Calculated properties

According to LDA, yttrium gallium germanide (YGaGe2) [P4/mmm] has a bulk modulus B of 84 GPa.
According to PET-MAD-S 1.6 (machine-learned potential), Rh8CuAu [P4/m] has a bulk modulus B of 223 GPa.
According to r2SCAN+rVV10, Ag2CuZn [P4mm] has a bulk modulus B of 124 GPa.
According to PBEsol, Fe3CoPt2 intermetallic [P4/mmm] has a bulk modulus B of 223 GPa.
According to B3PW91, cubic perovskite CsMgCl3 [Pm-3m] has a bulk modulus B of 32 GPa.
At the LDA level, NaLiSrSiO4 [I-4] shows a bulk modulus B of 100 GPa.
According to LDA, MgScPtRh [F-43m] has a bulk modulus B of 158 GPa.
At the PBEsol level, HfAg2 intermetallic [P4/nmm] shows a bulk modulus B of 120 GPa.
At the PBEsol level, TaCu2 intermetallic [P6/mmm] shows a bulk modulus B of 195 GPa.
At the PBEsol level, strontium barium oxide (Sr5BaO6) [C2/m] shows a bulk modulus B of 90 GPa.
According to PET-MAD-S 1.6 (machine-learned potential), scandium hafnium nitride (ScHf2N) [Cmmm] has a bulk modulus B of 114 GPa.
At the SevenNet-0 (machine-learned potential) level, CaZnSi2N4 [I-4] shows a bulk modulus B of 146 GPa.
At the PET-OMat-S (machine-learned potential) level, beryllium silver vanadium oxide (BeAgVO4) [I-4] shows a bulk modulus B of 67 GPa.
At the PET-OMAD-S (machine-learned potential) level, Mg2Be3S2Se3 [R3m] shows a bulk modulus B of 65 GPa.
At the MACE-MPA-0 (machine-learned potential) level, Ba4ZnAu intermetallic [P4/mmm] shows a bulk modulus B of 22 GPa.
At the PET-OMAD-S (machine-learned potential) level, CaScCuTe3 [Cmcm] shows a bulk modulus B of 44 GPa.
At the PBEsol level, CoRhPt4Al6 intermetallic [I4/mmm] shows a bulk modulus B of 182 GPa.
According to MACE-MPA-0 (machine-learned potential), lead tin mercury telluride (Pb3Sn2HgTe6) [C2/m] has a bulk modulus B of 36 GPa.
According to r²SCAN, CaY4Se7 [Cm] has a bulk modulus B of 62 GPa.
According to PBEsol, zinc indium selenide (ZnIn2Se4) [P-42m] has a bulk modulus B of 38 GPa.
At the PET-OMat-S (machine-learned potential) level, ordered W0.125Mo0.875 [I4/mmm] shows a bulk modulus B of 253 GPa.
At the PBEsol level, ZrTaRu2 intermetallic [Fm-3m] shows a bulk modulus B of 235 GPa.
At the PBEsol level, ScPtZn intermetallic [I4mm] shows a bulk modulus B of 135 GPa.
According to PBEsol, Sr2CuSi [Amm2] has a bulk modulus B of 38 GPa.
At the PBEsol level, lanthanum yttrium indium nitride (La5YIn2N2) [I4/mmm] shows a bulk modulus B of 74 GPa.
According to PET-OMAD-S (machine-learned potential), SrYGa intermetallic [I4/mmm] has a bulk modulus B of 33 GPa.
According to SevenNet-l3i5 (machine-learned potential), KBa2SbO5 [Immm] has a bulk modulus B of 69 GPa.
At the PBEsol level, Ca2C4N4Se3S [P1] shows a bulk modulus B of 30 GPa.
According to MACE-MPA-0 (machine-learned potential), strontium magnesium selenide (SrMgSe4) [I222] has a bulk modulus B of 37 GPa.
At the r²SCAN level, ordered Sc0.8Al0.2N [Immm] shows a bulk modulus B of 219 GPa.
At the rVV10 level, H2AlCoO4 [Cm] shows a bulk modulus B of 112 GPa.
At the HSE06 level, TiPdZnAl intermetallic [F-43m] shows a bulk modulus B of 142 GPa.